Calculated properties

Rb2BaCdBr6 (P21/c) was studied in r2SCAN+rVV10, where its Cd–Br nearest-neighbor distance equals 2.76 angstrom, its Ba–Br nearest-neighbor distance equals 3.15 angstrom and its Rb–Br nearest-neighbor distance equals 3.39 angstrom. monoclinic Cr3 O13 P3 Zn1 (P2_1/m) was studied in r2SCAN+U, where its P–O nearest-neighbor distance equals 1.49 angstrom, its Cr–O nearest-neighbor distance equals 1.89 angstrom and its Zn–O nearest-neighbor distance equals 1.97 angstrom. monoclinic Nb1 S1 Se2 (P2_1/m) was studied in r2SCAN+rVV10, where its first-neighbor distance r(Se–Se) equals 2.49 angstrom and its Nb–S nearest-neighbor distance equals 2.52 angstrom. monoclinic C7H6ClNO5 (P2_1) was studied in r2SCAN+rVV10, where its H–O nearest-neighbor distance equals 0.97 angstrom, its C–H nearest-neighbor distance equals 1.08 angstrom, its C–O nearest-neighbor distance equals 1.22 angstrom, its C–N nearest-neighbor distance equals 1.33 angstrom, its first-neighbor distance r(C–C) equals 1.38 angstrom and its C–Cl nearest-neighbor distance equals 1.72 angstrom. Within r2SCAN+rVV10, monoclinic Cu1 In1 Te3 Zr1 (P2_1/m) is found to have a Cu–Te nearest-neighbor distance of 2.61 angstrom, a Zr–Te nearest-neighbor distance of 2.81 angstrom and an In–Te nearest-neighbor distance of 3.27 angstrom. Within DFT-r2SCAN, SrIr6SiSb3 (P-6m2) is found to have an Ir–Si nearest-neighbor distance of 2.43 angstrom, an Ir–Sb nearest-neighbor distance of 2.61 angstrom and a Sr–Sb nearest-neighbor distance of 3.18 angstrom. Within DFT-r2SCAN, tetragonal Al1 Au1 Ca1 (P4/nmm) is found to have an Au–Al nearest-neighbor distance of 2.61 angstrom and a Ca–Au nearest-neighbor distance of 3.15 angstrom. CoNiAs4 (P2/m) was studied in DFT-r2SCAN, where its Co–As nearest-neighbor distance equals 2.31 angstrom and its Ni–As nearest-neighbor distance equals 2.36 angstrom. Within DFT-r2SCAN, orthorhombic Ge6 Pd4 Sc5 (Immm) is found to have a first-neighbor distance r(Ge–Ge) of 2.45 angstrom, a Pd–Ge nearest-neighbor distance of 2.49 angstrom and a Sc–Ge nearest-neighbor distance of 2.74 angstrom. Within DFT-r2SCAN, tetragonal Cu3 Pd1 Sn4 Sr2 (P-4m2) is found to have a Cu–Sn nearest-neighbor distance of 2.61 angstrom, a Pd–Sn nearest-neighbor distance of 2.65 angstrom and a Sr–Pd nearest-neighbor distance of 3.46 angstrom. Within DFT-r2SCAN, Li7NpSe6 (R3) is found to have a Li–Se nearest-neighbor distance of 2.53 angstrom and a Np–Se nearest-neighbor distance of 2.75 angstrom. Within r2SCAN+U, NaBaNpBr6 (P-31c) is found to have a Np–Br nearest-neighbor distance of 2.91 angstrom, a Na–Br nearest-neighbor distance of 2.96 angstrom and a Ba–Br nearest-neighbor distance of 3.24 angstrom. trigonal S5 Te1 Ti3 (P3m1) was studied in r2SCAN+rVV10, where its Ti–S nearest-neighbor distance equals 2.37 angstrom and its Ti–Te nearest-neighbor distance equals 2.77 angstrom. Cs2MnICl6 (I4/mmm) was studied in r2SCAN+U+rVV10, where its Mn–Cl nearest-neighbor distance equals 2.29 angstrom, its I–Cl nearest-neighbor distance equals 2.53 angstrom and its Cs–Cl nearest-neighbor distance equals 3.87 angstrom. Within r2SCAN+rVV10, orthorhombic Ge1 La3 S2 (Immm) is found to have a La–Ge nearest-neighbor distance of 3.00 angstrom and a La–S nearest-neighbor distance of 3.00 angstrom. cubic Ga2 La6 N1 O1 (Fm-3m) was studied in r2SCAN+rVV10, where its La–N nearest-neighbor distance equals 2.49 angstrom, its La–O nearest-neighbor distance equals 2.53 angstrom and its La–Ga nearest-neighbor distance equals 3.55 angstrom. tetragonal Cu1 F2 O2 Sr2 (I4/mmm) was studied in DFT-r2SCAN, where its Cu–O nearest-neighbor distance equals 1.92 angstrom and its Sr–F nearest-neighbor distance equals 2.47 angstrom. Within DFT-r2SCAN, tetragonal Al2 Cu1 Zr1 (P4/mmm) is found to have a Cu–Al nearest-neighbor distance of 2.83 angstrom and a Zr–Al nearest-neighbor distance of 2.83 angstrom. Mg2Ni3Rh (R-3m) was studied in DFT-r2SCAN, where its first-neighbor distance r(Ni–Ni) equals 2.39 angstrom, its Ni–Rh nearest-neighbor distance equals 2.47 angstrom and its Mg–Rh nearest-neighbor distance equals 2.81 angstrom. tetragonal Al2 Pd9 Sb1 (P4/mmm) was studied in DFT-r2SCAN, where its Pd–Al nearest-neighbor distance equals 2.71 angstrom, its first-neighbor distance r(Pd–Pd) equals 2.73 angstrom and its Pd–Sb nearest-neighbor distance equals 2.78 angstrom. trigonal Nb1 S1 Se1 (P-3m1) was studied in r2SCAN+rVV10, where its Nb–S nearest-neighbor distance equals 2.48 angstrom and its Nb–Se nearest-neighbor distance equals 2.61 angstrom. Within DFT-r2SCAN, monoclinic Ca1 H3 Pt1 (C2/c) is found to have a Pt–H nearest-neighbor distance of 1.64 angstrom and a Ca–H nearest-neighbor distance of 2.34 angstrom. Within DFT-r2SCAN, monoclinic As1 Mn1 Te1 (P2_1/c) is found to have a Mn–As nearest-neighbor distance of 2.59 angstrom and an As–Te nearest-neighbor distance of 2.61 angstrom. orthorhombic Al5 Sc6 Zn1 (Cmmm) was studied in DFT-r2SCAN, where its Sc–Zn nearest-neighbor distance equals 2.88 angstrom and its Sc–Al nearest-neighbor distance equals 2.90 angstrom. orthorhombic Cs2 Pd3 Po4 (Fmmm) was studied in r2SCAN+rVV10, where its Pd–Po nearest-neighbor distance equals 2.71 angstrom and its first-neighbor distance r(Cs–Cs) equals 3.96 angstrom. orthorhombic Rh1 W1 (Pmma) was studied in DFT-r2SCAN, where its W–Rh nearest-neighbor distance equals 2.71 angstrom. monoclinic Al1 La3 Sn3 (C2/m) was studied in DFT-r2SCAN, where its Al–Sn nearest-neighbor distance equals 2.81 angstrom, its first-neighbor distance r(Sn–Sn) equals 3.06 angstrom and its La–Sn nearest-neighbor distance equals 3.30 angstrom. Bi4(P2S6)3 (P21/c) was studied in r2SCAN+rVV10, where its P–S nearest-neighbor distance equals 2.02 angstrom and its Bi–S nearest-neighbor distance equals 2.67 angstrom. monoclinic Au4 Cu5 Zn2 (P2/m) was studied in DFT-r2SCAN, where its Cu–Zn nearest-neighbor distance equals 2.49 angstrom, its first-neighbor distance r(Cu–Cu) equals 2.50 angstrom and its Cu–Au nearest-neighbor distance equals 2.65 angstrom. Within DFT-r2SCAN, Sc3Ag2Sn (Cmmm) is found to have a Sc–Ag nearest-neighbor distance of 2.94 angstrom and a Sc–Sn nearest-neighbor distance of 3.00 angstrom. orthorhombic Bi1 Ca1 Ni1 O9 P2 (Pnma) was studied in r2SCAN+U, where its P–O nearest-neighbor distance equals 1.52 angstrom, its Ni–O nearest-neighbor distance equals 2.05 angstrom, its Bi–O nearest-neighbor distance equals 2.06 angstrom and its Ca–O nearest-neighbor distance equals 2.38 angstrom. Within DFT-r2SCAN, tetragonal Ag1 Ca2 Rh1 (P4/mmm) is found to have a Ca–Ag nearest-neighbor distance of 3.06 angstrom and a Ca–Rh nearest-neighbor distance of 3.06 angstrom.